DFT results

- trigonal intermetallic Pd9Au2Bi4 [P-3m1]: r2SCAN meta-GGA N_4d(EF) of Pd in states/(eV·Pd atom) 0.24, N_5d(EF) of Au in states/(eV·Au atom) 0.073, N_6s(EF) of Bi in states/(eV·Bi atom) 0.035, N_6p(EF) of Bi in states/(eV·Bi atom) 0.37
- triclinic C2H7N4SBr [P-1]: r²SCAN+rVV10 calculated band gap Eg 3.5 eV
- monoclinic Ba2CmF8 [C2/m]: r2SCAN meta-GGA mean atomic volume 16 Å^3/atom
- La2RuCu [Fm-3m]: r2SCAN meta-GGA ε1 at 633 nm -0.49, Im(ε) at 633 nm 24
- monoclinic cesium sodium chloride (Cs5NaCl6) [C2/m]: r²SCAN+rVV10 shifted to the HSE06 gap n(0) 1.59, high-frequency relative permittivity 2.53, RI at 589 nm 1.61, long-wavelength birefringence 0.001, birefringence value (Δn) at λ = 589 nm 0.001, V-number 48
- cubic cobalt nickel silicide (Co2NiSi) [Fm-3m]: r2SCAN meta-GGA mean atomic volume 11 Å^3/atom
- orthorhombic intermetallic Pd2Pt3Zn [Fddd]: r2SCAN meta-GGA N_4d(EF) of Pd in states/(eV·Pd atom) 1.03, N_5d(EF) of Pt in states/(eV·Pt atom) 1.35, N_3d(EF) of Zn in states/(eV·Zn atom) 0.010
- Mo2N [R-3m]: r2SCAN meta-GGA average Bader volume per Mo atom 13.5 Å³, average Bader volume per N atom 8.8 Å³
- orthorhombic BaK4P2S8 [Ibam]: HSE06 hybrid DFT calculated minimum direct band gap 3.98 eV, calculated band gap in the presence of spin-orbit coupling 3.96 eV
- monoclinic yttrium scandium zirconium nitride (YSc2Zr3N6) [C2/m]: r2SCAN meta-GGA unscreened free-electron (Drude) plasma energy 6.01 eV, minimum unscreened plasma energy over polarizations 5.93 eV, energy of the lowest-lying plasmon 2.37 eV, width of the transparent region above the plasmon frequency 0.41 eV, negative of the ratio of the real to the imaginary part of the permittivity at 633 nm 4.1, percentage of solar radiation absorbed by an opaque slab 31 %
- triclinic C30H36Cl4Mn2N6 [P-1]: r²SCAN+rVV10 shifted to the HSE06 gap absorption threshold for vertical transitions at α = 1 μm⁻¹ 3.79 eV, calculated offset of the absorption onset above the band gap 0.20 eV, absorption threshold for vertical transitions at α = 10 μm⁻¹ 5.69 eV, α at 589 nm (direct transitions only) 0.00 per μm, ideal solar cell efficiency for a 0.5 μm thick absorber with direct absorption only 0.3 %
- monoclinic hafnium niobium phosphide (Hf2Nb3P2) [C2/m]: r2SCAN meta-GGA ε1 at 633 nm 4.0, Im(ε) at 633 nm 23